Simulation summary

formula, symmetry, case, theory, remark, result
V2H, I41/amd, "Ni substituting for V, 6.25% Ni", PBEsol, -, density of states within about 0.4 eV of the Fermi level 0.663 states/eV per atom
Co₄Pt₃Pd, Cmmm, "Ni incorporated on the Pt sublattice (NiPt) (next to 8 Co, 2 Pd and 2 Pt), x_Ni = 8.33%", LDA, -, density of states within about 0.4 eV of the Fermi level 1.271 states/eV per atom; spin polarisation near the Fermi level -55.95 %; net spin moment of the cell 34.25 μB; largest spin moment on one atom 1.757 μB
MnP-type NiSi, -, "Au incorporated on the Ni sublattice (AuNi), x_Au = 12.5%", rev-vdW-DF2, -, density of states within about 0.4 eV of the Fermi level 0.327 states/eV per atom
Pt₂Al₃, P-3m1, "neutral Al monovacancy (VAl) (11-fold site), biaxially strained by -0.8% in the (0001) plane, cell of 30 atoms", r2SCAN, -, density of states within about 0.4 eV of the Fermi level 0.242 states/eV per atom
Ge₂SiC, R3m, "Sb incorporated on the Si sublattice (SbSi), substituted fraction x = 1/7", r2SCAN, -, density of states within about 0.4 eV of the Fermi level 0.153 states/eV per atom
CsCl-type CuPd, -, -, PBEsol, doubtful, density of states within about 0.4 eV of the Fermi level 0.656 states/eV per atom
VMo3Te5S3, Pm, -, vdW-DF-cx, -, density of states within about 0.4 eV of the Fermi level 0.460 states/eV per atom
Si₄GeC₃, P-43m, -, PW91+SOC, doubtful, density of states within about 0.4 eV of the Fermi level 0.113 states/eV per atom
ordered Ta₀.₅Nb₀.₅C, R-3m, "W incorporated on the Nb sublattice (WNb), substituted fraction x = 1/7", rSCAN, -, density of states within about 0.4 eV of the Fermi level 0.328 states/eV per atom
Mn2SbAs, P-6m2, -, r2SCAN, -, density of states within about 0.4 eV of the Fermi level 0.458 states/eV per atom; spin polarisation near the Fermi level 1.28 %; largest spin moment on one atom 3.594 μB
Sc₃BTl, Pm-3m, -, r2SCAN, doubtful, density of states within about 0.4 eV of the Fermi level 0.676 states/eV per atom
L12 ThRh₃, -, "neutral Th-on-Rh antisite (ThRh), 32-atom host supercell", r2SCAN+D3(BJ), -, density of states within about 0.4 eV of the Fermi level 0.762 states/eV per atom
LiPdGa₂, Fm-3m, "neutral Pd monovacancy (VPd), 32-atom host supercell", PBE, -, density of states within about 0.4 eV of the Fermi level 0.267 states/eV per atom
NbPt₂Al₃, Pmc2₁, "Ga incorporated on the Pt sublattice (GaPt) (11-fold site), substituted fraction x = 1/8", SCAN, -, density of states within about 0.4 eV of the Fermi level 0.428 states/eV per atom
SrMg₂, P6₃/mmc, "neutral O in an interstitial position (Oᵢ), 36-atom host supercell", PBE, -, density of states within about 0.4 eV of the Fermi level 0.649 states/eV per atom
ordered W₀.₇₅Mo₀.₂₅Si₂, Immm, -, PBEsol, -, density of states within about 0.4 eV of the Fermi level 0.123 states/eV per atom
Rb, Im-3m, "Sr substituting for Rb, 1 in 32", r2SCAN, -, density of states within about 0.4 eV of the Fermi level 0.879 states/eV per atom
HfTiN2, P2/m, "neutral H interstitial, 24-atom cell", rev-vdW-DF2, -, density of states within about 0.4 eV of the Fermi level 0.363 states/eV per atom
Hf₂Zr₂CN₃, R-3m, "W incorporated on the Zr sublattice (WZr), substituted fraction x = 1/8", PBEsol, -, density of states within about 0.4 eV of the Fermi level 0.266 states/eV per atom
Cu₃Co₃S₄Se₂, P3m1, -, PBE, -, density of states within about 0.4 eV of the Fermi level 0.708 states/eV per atom; spin polarisation near the Fermi level -8.63 %; largest spin moment on one atom 0.838 μB
NaZnSb, P4/nmm, "Au incorporated on the Zn sublattice (AuZn), substituted fraction x = 1/8", r2SCAN, -, density of states within about 0.4 eV of the Fermi level 0.150 states/eV per atom
YGa2, P6/mmm, "neutral Y vacancy, 24-atom cell", PBE, -, density of states within about 0.4 eV of the Fermi level 0.504 states/eV per atom
Mo6PtAl, Pm-3, -, optB86b-vdW, -, density of states within about 0.4 eV of the Fermi level 0.689 states/eV per atom
9R Li, R-3m, -, LAK, -, density of states within about 0.4 eV of the Fermi level 0.394 states/eV per atom